Simulation summary

With MS2, we obtain for trigonal CaMn<sub>2</sub>As<sub>2</sub> (calcium manganese arsenide) [P-3m1] (+3% biaxial strain in the (0001) plane) (remark: not the ground state; doubtful: the run may have ended in a false, metastable or unconverged electronic or spin state) a density of states N(E) averaged over approximately E<sub>F</sub> ± 0.2 eV of 1.056 states/eV per atom, an electron spin polarization in an energy window around E<sub>F</sub> of -19.46 % and a largest local magnetic moment (spin contribution) of 2.095 μ_B. With DFT-PBEsol, we obtain for tetragonal V<sub>2</sub>Pd<sub>5</sub>Pt intermetallic [I4/mmm] (remark: not the ground state) a density of states N(E) averaged over approximately E<sub>F</sub> ± 0.2 eV of 1.135 states/eV per atom, an electron spin polarization in an energy window around E<sub>F</sub> of 87.17 %, a Hill shear modulus of 100.9 GPa, an aggregate Young's modulus Y (VRH) of 263.0 GPa, an elastic tensor component C<sub>11</sub> of 380.5 GPa and an elastic tensor component C<sub>12</sub> of 115.2 GPa. With BEEF-vdW, we obtain for orthorhombic RuTaCN [Amm2] a density of states N(E) averaged over approximately E<sub>F</sub> ± 0.2 eV of 0.515 states/eV per atom. With vdW-DF-cx, we obtain for monoclinic Sc<sub>4</sub>NbTe<sub>4</sub> (scandium niobium telluride) [C2/m] a density of states N(E) averaged over approximately E<sub>F</sub> ± 0.2 eV of 0.782 states/eV per atom.